Computed values

tetragonal Hg5Se4Te (I-4m2) / LDA / volume per atom: 29 Å^3/atom